DFT results

At the DFT-PBEsol level, SrGa2Al (Pnma) shows a volume of 22.3 Å³ per atom.
At the DFT (r2SCAN) level, As substituting for S (site 2 of 5) in Pb8S5Se3 (Pm) (1 in 10) shows a lattice constant a of 7.388 Å, a lattice constant b of 4.262 Å, a lattice constant c of 14.23 Å, a mean distance from the doped site to its 6 nearest neighbours of 2.966 Å and a change in volume per atom of -0.353 %.